Simulation summary

Task: estimate the HSE result for a F_O center in alpha-Al2O3 [No. 167] (lowest-energy structure taken separately for each charge) (remark: not checked against measurements).
Answer: relaxation volume (charge +1, Fermi level at the valence band top) 1.7 Å³, relaxation volume (charge +1, Fermi level at the conduction band bottom) 9.9 Å³, slope of the formation energy with tensile biaxial strain in the (001) plane (charge +1, Fermi level at the valence band top) 43 meV/%, slope of the formation energy with tensile strain under uniaxial stress along [100] (charge +1, Fermi level at the valence band top, minimum over orientations) -7 meV/% and slope of the formation energy with tensile strain under uniaxial stress along [100] (charge +1, Fermi level at the valence band top, maximum over orientations) 26 meV/%

Task: estimate the r²SCAN result for a Rh_Ga center in GaN (lowest-energy structure taken separately for each charge) (remark: not checked against measurements).
Answer: relaxation volume (charge +1, Fermi level at the valence band top) 3.6 Å³, relaxation volume (charge +1, Fermi level at the conduction band bottom) 9.3 Å³, slope of the formation energy with tensile biaxial strain in the (001) plane (charge +1, Fermi level at the valence band top) -143 meV/%, slope of the formation energy with tensile strain under uniaxial stress along [100] (charge +1, Fermi level at the valence band top, minimum over orientations) -91 meV/% and slope of the formation energy with tensile strain under uniaxial stress along [100] (charge +1, Fermi level at the valence band top, maximum over orientations) -27 meV/%

Q: What does DD-r2SCAN give for Ti on Zr's site next to a vacancy of Zr in monoclinic ZrO2 [P21/c] (in its lowest form at each charge) (remark: not checked against measurements)?
A: The relaxation volume (charge -4, Fermi level at the valence band top) is 9.5 Å³, the relaxation volume (charge -4, Fermi level at the conduction band bottom) is 8.2 Å³, the slope of the formation energy with tensile biaxial strain in the (001) plane (charge -4, Fermi level at the valence band top) is -169 meV/% and the slope of the formation energy with tensile strain under uniaxial stress along [100] (charge -4, Fermi level at the valence band top) is -204 meV/%.

Task: estimate the GGA-PBEsol result for Pd on Rh's site in Rh [Fm-3m] (remark: this method missed its lab check).
Answer: relaxation volume 1.0 Å³, slope of the formation energy with tensile biaxial strain in the (111) plane -27 meV/% and slope of the formation energy with tensile strain under uniaxial stress along [100] -7 meV/%

Q: What does DD-r2SCAN give for a F_i-N_Ge pair in Ge (lowest-energy structure taken separately for each charge)?
A: The relaxation volume (charge 0) is -7.0 Å³, the slope of the formation energy with tensile biaxial strain in the (001) plane (charge 0, minimum over orientations) is 33 meV/%, the slope of the formation energy with tensile biaxial strain in the (001) plane (charge 0, maximum over orientations) is 59 meV/%, the slope of the formation energy with tensile strain under uniaxial stress along [110] (charge 0, minimum over orientations) is -73 meV/% and the slope of the formation energy with tensile strain under uniaxial stress along [110] (charge 0, maximum over orientations) is 105 meV/%.

Task: estimate the r²SCAN result for a N_i center in cubic BN (lowest-energy structure taken separately for each charge) (remark: not checked against measurements).
Answer: relaxation volume (charge 0) 10.8 Å³, slope of the formation energy with tensile biaxial strain in the (001) plane (charge 0, minimum over orientations) -631 meV/%, slope of the formation energy with tensile biaxial strain in the (001) plane (charge 0, maximum over orientations) -151 meV/%, slope of the formation energy with tensile strain under uniaxial stress along [110] (charge 0, minimum over orientations) -317 meV/% and slope of the formation energy with tensile strain under uniaxial stress along [110] (charge 0, maximum over orientations) -76 meV/%

Task: estimate the HSE result for a Cd_Si center in Si (lowest-energy structure taken separately for each charge).
Answer: relaxation volume (charge -2, Fermi level at the valence band top) 9.8 Å³, relaxation volume (charge -2, Fermi level at the conduction band bottom) 15.5 Å³, slope of the formation energy with tensile biaxial strain in the (001) plane (charge -2, Fermi level at the valence band top) -76 meV/% and slope of the formation energy with tensile strain under uniaxial stress along [110] (charge -2, Fermi level at the valence band top) -35 meV/%

Q: What does r²SCAN give for an O_N-C_N pair in β-N4Si3 (lowest-energy structure taken separately for each charge) (remark: not checked against measurements)?
A: The relaxation volume (charge 0) is 2.1 Å³, the slope of the formation energy with tensile biaxial strain in the (001) plane (charge 0) is -25 meV/%, the slope of the formation energy with tensile strain under uniaxial stress along [100] (charge 0, minimum over orientations) is -44 meV/% and the slope of the formation energy with tensile strain under uniaxial stress along [100] (charge 0, maximum over orientations) is 49 meV/%.

Task: estimate the r²SCAN result for a Pt_Co center in CoSi2 [No. 225].
Answer: relaxation volume (192-site supercell) 9.4 Å³, distance from the defect atom to the nearest Si atom 2.45 Å and Bader charge of the Pt defect atom -2.43 e

Q: What does HSE give for an Ar_i center in 4H-CSi (in the lowest-energy configuration along its migration path) (remark: not checked against measurements)?
A: The relaxation volume (charge 0) is 19.5 Å³.

Q: What does r²SCAN give for a B_N center in cubic NZr (remark: not checked against measurements)?
A: The relaxation volume is 4.9 Å³, the slope of the formation energy with tensile biaxial strain in the (001) plane is -126 meV/% and the slope of the formation energy with tensile strain under uniaxial stress along [100] is -52 meV/%.

Q: What does GGA-PBEsol give for interstitial P in monoclinic HfO2 [P21/c] (in the lowest form on its migration path) (remark: not checked against measurements)?
A: The relaxation volume (charge -1, Fermi level at the valence band top) is 9.3 Å³ and the relaxation volume (charge -1, Fermi level at the conduction band bottom) is 7.8 Å³.

Task: estimate the r²SCAN result for a Bi_Si center in low quartz (O2Si) (lowest-energy structure taken separately for each charge) (remark: a doubtful state; not checked against measurements).
Answer: relaxation volume (charge -1, Fermi level at the valence band top) 32.6 Å³, relaxation volume (charge -1, Fermi level at the conduction band bottom) 17.7 Å³, slope of the formation energy with tensile biaxial strain in the (001) plane (charge -1, Fermi level at the valence band top) -167 meV/%, slope of the formation energy with tensile strain under uniaxial stress along [100] (charge -1, Fermi level at the valence band top, minimum over orientations) -92 meV/% and slope of the formation energy with tensile strain under uniaxial stress along [100] (charge -1, Fermi level at the valence band top, maximum over orientations) -25 meV/%

Task: estimate the GGA-PBEsol result for a Pt_Ti center in cubic CTi (remark: not checked against measurements).
Answer: relaxation volume 1.1 Å³, slope of the formation energy with tensile biaxial strain in the (001) plane -29 meV/% and slope of the formation energy with tensile strain under uniaxial stress along [100] -12 meV/%

Q: What does r²SCAN give for a Ru_Al center in AlN (lowest-energy structure taken separately for each charge) (remark: not checked against measurements)?
A: The relaxation volume (charge 0) is 4.6 Å³, the slope of the formation energy with tensile biaxial strain in the (001) plane (charge 0) is -181 meV/%, the slope of the formation energy with tensile strain under uniaxial stress along [100] (charge 0, minimum over orientations) is -82 meV/% and the slope of the formation energy with tensile strain under uniaxial stress along [100] (charge 0, maximum over orientations) is -29 meV/%.

Q: What does r²SCAN give for an Al_Zr center in Al3Zr [No. 221]?
A: The relaxation volume (108-site supercell) is -1.1 Å³ and the Bader charge of the antisite Al atom is 0.13 e.

Task: estimate the r²SCAN result for an O_i center in Ir [No. 225] (ground-state configuration, O adjacent to 4 Ir) (remark: rough, from a coarse k-mesh).
Answer: relaxation volume 12.1 Å³

Task: estimate the RPBE result for the bound vacancy–hydrogen pair in Ni [No. 225] (ferromagnetic state, H–Ni coordination number 5) (remark: rough, from a coarse k-mesh).
Answer: relaxation volume -2.3 Å³

Task: estimate the HSE result for a Ta_Ga center in GaInO4Zn [No. 10] (ordered cation distribution, stable (not metastable) configuration for each charge state) (remark: not checked against measurements).
Answer: relaxation volume (charge +2, Fermi level at the valence band top) 12.7 Å³, relaxation volume (charge +2, Fermi level at the conduction band bottom) 20.1 Å³, slope of the formation energy with tensile biaxial strain in the (001) plane (charge +2, Fermi level at the valence band top) 98 meV/% and slope of the formation energy with tensile strain under uniaxial stress along [100] (charge +2, Fermi level at the valence band top) 16 meV/%

Q: What does r²SCAN give for off-center N on Si's site in LuSi [Cmcm]?
A: The relaxation volume (192-site supercell) is -1.8 Å³, the distance from the defect atom to the nearest Lu atom is 2.11 Å, the displacement of the N defect atom from the center of its site is 0.93 Å and the Bader charge of the N defect atom is -1.84 e.

Q: What does r²SCAN give for a N_O-Al_In pair in bixbyite In2O3 (lowest-energy structure taken separately for each charge) (remark: not checked against measurements)?
A: The relaxation volume (charge +1, Fermi level at the valence band top) is -8.6 Å³, the relaxation volume (charge +1, Fermi level at the conduction band bottom) is -3.2 Å³, the slope of the formation energy with tensile biaxial strain in the (001) plane (charge +1, Fermi level at the valence band top, minimum over orientations) is 41 meV/%, the slope of the formation energy with tensile biaxial strain in the (001) plane (charge +1, Fermi level at the valence band top, maximum over orientations) is 165 meV/%, the slope of the formation energy with tensile strain under uniaxial stress along [110] (charge +1, Fermi level at the valence band top, minimum over orientations) is -4 meV/% and the slope of the formation energy with tensile strain under uniaxial stress along [110] (charge +1, Fermi level at the valence band top, maximum over orientations) is 91 meV/%.

Task: estimate the r²SCAN result for a Ta_Ti center in C54 Si2Ti (remark: not checked against measurements).
Answer: relaxation volume 1.1 Å³, slope of the formation energy with tensile biaxial strain in the (001) plane -22 meV/% and slope of the formation energy with tensile strain under uniaxial stress along [100] -13 meV/%

Q: What does RPBE give for a Ti_Mo center in Mo (remark: the same calculation in PBEsol missed its lab check)?
A: The relaxation volume is -0.1 Å³, the slope of the formation energy with tensile biaxial strain in the (110) plane is 1 meV/% and the slope of the formation energy with tensile strain under uniaxial stress along [100] is 0 meV/%.

Task: estimate the r²SCAN result for a H_i-V_Hf pair in ordered Hf0.5Zr0.5O2 [No. 7] (ordered phase of the alloy, minimum-energy defect configuration at each q) (remark: not checked against measurements).
Answer: relaxation volume (charge -1, Fermi level at the valence band top) 4.7 Å³, relaxation volume (charge -1, Fermi level at the conduction band bottom) 2.7 Å³, slope of the formation energy with tensile biaxial strain in the (001) plane (charge -1, Fermi level at the valence band top) -5 meV/% and slope of the formation energy with tensile strain under uniaxial stress along [100] (charge -1, Fermi level at the valence band top) 67 meV/%